{"formula": "Mg2Al3GaO8", "sg": "R-3m, no. 166", "xc": "RPA@r2SCAN", "MgAl2O4–MgGa2O4 mixing energy (Fd-3m endmembers as reference) [meV atom⁻¹]": 7.881}